crystal  space group  theory  E_mix (ref. Li2TlAlSe4 and Li2TlAlS4, both I-4) [meV/atom]
Li4Tl2Al2Se5S3  P1  SevenNet-0 (machine-learned potential)  -0.036